{"compound": "am-HfO2 with a surface F concentration of 6.7 at./nm²", "system": "surface Hf atom (bonded to 3 O and 3 F, and to P of the adsorbate; 2.7 Å below the adsorbate-free surface's top heavy atom) beside intact adsorbed PH3, surface coverage 0.84 nm⁻²", "method": "HSE06 ΔSCF on r2SCAN+rVV10 geometries", "remark": "its lab check passed, but had no case like this; one small patch, and a learned potential made the glass; the surface is metastable, as it has a lower form; a bond of the surface opens; less sure for a transition metal in a compound", "Hf 4f7/2 binding energy shift relative to the substrate peak [eV]": 0.61}